Calculated properties

r2SCAN meta-GGA run on Ti [P63/mmc], vacancy-mediated ruthenium diffusion, on the Ti sublattice, in a pair with one Ti vacancy finished: magnetic moment of Ru (in the lowest state) = 0 μB, relaxation volume (in the lowest state) = -12.4 Å³, shortest Ru-Ti distance (in the lowest state) = 2.57 Å